{"compound": "Pd3Sc3Mg2", "space_group": "P6_3/mcm, no. 193", "system": "Ti_Sc, 1 in 12", "method": "r2SCAN", "length of lattice vector a [angstrom]": 7.915, "c [angstrom]": 5.479, "mean distance between the dopant and its 15 nearest neighbours [angstrom]": 3.154, "atomic volume change ΔΩ/Ω0 [%]": -1.197}
{"compound": "Ir2S3", "space_group": "Pbcn, no. 60", "system": "(010) facet, 12.0 Å film", "method": "PBEsol", "remark": "doubtful: the gap is so narrow that the bands may be crossed or inverted", "calculated Eg (direct) [eV]": 0.280}
{"compound": "PbO2", "space_group": "Pnma, no. 62", "system": "(100) facet, 8.1 Å film", "method": "PBEsol", "surface energy γ [J/m^2]": 0.55}
{"compound": "Mn", "space_group": "Pm-3n, no. 223", "system": "(111) facet, 6.6 Å film", "method": "PBEsol", "remark": "doubtful", "workfunction [eV]": 3.82, "observed": "Mn (I-43m): work function 3.76 eV (photoelectric)"}
{"compound": "IrLi2I6", "space_group": "P-31m, no. 162", "method": "r²SCAN+D3(BJ)", "formation enthalpy [eV atom⁻¹]": -0.89}
{"compound": "ordered Si0.5Ge0.25Sn0.25", "space_group": "Pmm2, no. 25", "system": "v_Sn^{×} (next to 2 Ge and 2 Sn), 32-atom cell", "method": "HSE06", "density of states N(E) averaged over approximately EF ± 0.4 eV [states/eV per atom]": 0.153}
{"compound": "GaFrSSe", "space_group": "P-1, no. 2", "system": "(100) facet, 11.1 Å film", "method": "HSE06", "calculated band gap [eV]": 3.35}
{"compound": "InGeGaTe3", "space_group": "P3m1", "system": "Si substituting for Ga, 1 in 4", "method": "PBEsol+SOC", "remark": "doubtful", "density of states N(E) averaged over approximately EF ± 0.4 eV [states/eV per atom]": 0.364}
{"compound": "In4PdCa", "space_group": "P2_1/m, no. 11", "system": "v_In^{×} (next to 6 In), 24-atom cell, from the pure elements", "method": "r2SCAN", "E_form [eV]": 1.06}
{"compound": "BiAcCs2Te4", "space_group": "P2/m, no. 10", "method": "PBEsol", "bulk modulus K [GPa]": 26}
{"compound": "Cu3Pd2", "space_group": "C2/m, no. 12", "system": "v_Cu^{×} (site 2 of 2), 30-atom cell, Cu-rich", "method": "SevenNet-l3i5 (machine-learned potential)", "E_form [eV]": 1.11}
{"compound": "InIr2Hf", "space_group": "I4/mmm, no. 139", "system": "Ir_Hf^{×}, 32-atom cell", "method": "MS-PBEl", "density of states N(E) averaged over approximately EF ± 0.4 eV [states/eV per atom]": 0.288}
{"compound": "Al2Pt4LaMg", "space_group": "R-3m, no. 166", "method": "PET-OMAD-S (machine-learned potential)", "elastic constant C44 [GPa]": 31.28, "νH": 0.362, "longitudinal wave velocity of the polycrystalline aggregate [km/s]": 3.850, "vt (polycrystal) [km/s]": 1.793, "elastic Debye temperature θD [K]": 231.3}
{"compound": "Pt5Al", "space_group": "P4/mmm", "system": "(110) surface, 9.8 Å film", "method": "mBEEF", "workfunction [eV]": 5.50}
{"compound": "Pt4Cr", "space_group": "C2/m, no. 12", "system": "v_Cr^{×}, 30-atom cell", "method": "PBEsol", "density of states N(E) averaged over approximately EF ± 0.4 eV [states/eV per atom]": 1.246, "spin polarization near the Fermi level [%]": 3.69, "net spin magnetisation per cell [Bohr magnetons]": 2.685, "largest on-site spin moment [Bohr magnetons]": 2.396}
{"compound": "Al2Ag2S3Se", "space_group": "C2, no. 5", "system": "Sb_S (site 1 of 2), 1 in 12", "method": "HLE17", "net spin magnetisation per cell [Bohr magnetons]": 0.997, "largest on-site spin moment [Bohr magnetons]": 0.313}
{"compound": "IrPbNaH6", "space_group": "F-43m, no. 216", "method": "MACE-MPA-0 (machine-learned potential)", "lowest Γ-point phonon frequency excluding acoustic modes (imaginary reported as negative) [cm-1]": 50.04}
{"compound": "Zn3CdGe2Pb2As8", "space_group": "C2", "method": "PBEsol", "formation enthalpy [eV atom⁻¹]": -0.03}
{"compound": "TiTa2C3", "space_group": "P-3m1, no. 164", "system": "v_Ti^{×}, 48-atom cell, from the pure elements", "method": "PBEsol", "E_form [eV]": 7.60}
{"compound": "Al3Nb5", "space_group": "I4/mcm, no. 140", "method": "HSE06", "density of states N(E) averaged over approximately EF ± 0.4 eV [states/eV per atom]": 0.519}
{"compound": "Mo5V3N8", "space_group": "P2/m, no. 10", "system": "Va_N^{×} (site 2 of 4), 32-atom cell, from the pure elements", "method": "r²SCAN+SOC", "remark": "doubtful: it includes the strain energy of another functional's geometry", "E_form [eV]": 2.35}
{"compound": "K2AuAgO4", "space_group": "Amm2", "method": "MACE-MPA-0 (machine-learned potential)", "atomic volume [Å³/atom]": 20.5}
{"compound": "Pd3Sc2Mg", "space_group": "P4/mmm, no. 123", "system": "v_Sc^{×}, 24-atom cell, from the pure elements", "method": "r²SCAN+rVV10", "remark": "doubtful: it includes the strain energy of another functional's geometry", "E_form [eV]": 2.94}
{"compound": "InAu2Ca", "space_group": "P6_3/mmc, no. 194", "system": "(10-10) facet, 12.2 Å film", "method": "r2SCAN", "density of states N(E) averaged over approximately EF ± 0.2 eV [states/eV per atom]": 0.474}
{"compound": "Co4Ir5", "space_group": "I4/mmm, no. 139", "method": "PBEsol+DMFT", "remark": "not the ground state", "calculated band gap [eV]": 0.00}
{"compound": "Ni5Ge", "space_group": "C2/m, no. 12", "method": "PBEsol", "total magnetic moment per atom [μB/atom]": 0.10}
{"compound": "MgB2F8", "space_group": "C2/m, no. 12", "system": "free-standing 2D crystal, 1 layer", "method": "HSE06+D3", "remark": "doubtful", "energy of cleavage [J/m^2]": 0.22}
{"compound": "ZrHf2O", "space_group": "Pnna, no. 52", "method": "HSE06", "calculated band gap [eV]": 0.00}
{"compound": "Fe3MoZr2", "space_group": "R-3m, no. 166", "system": "Nb_Zr, 1 in 12", "method": "HSE06", "density of states N(E) averaged over approximately EF ± 0.4 eV [states/eV per atom]": 0.507, "spin polarization near the Fermi level [%]": -2.45, "net spin magnetisation per cell [Bohr magnetons]": 1.946, "largest on-site spin moment [Bohr magnetons]": 3.014}
{"compound": "AlGa2As3", "space_group": "C2, no. 5", "system": "(100) facet, 6.0 Å film", "method": "r2SCAN", "surface energy γ [J/m^2]": 0.85}
{"compound": "InAgMg2Ba", "space_group": "I4mm, no. 107", "method": "rVV10", "density of states N(E) averaged over approximately EF ± 0.4 eV [states/eV per atom]": 0.722}
{"compound": "PtPd4Ni4", "space_group": "I4/mmm", "system": "neutral Ni vacancy, 27-atom cell, from the pure elements", "method": "LDA", "remark": "doubtful: it includes the strain energy of another functional's geometry", "E_form [eV]": 1.72}